Simulation summary

formula; space group; theory; E_f [eV atom⁻¹]
Ca2Ge2Li2Se3Sr2Te4; No. 8; r2SCAN+rVV10; -1.4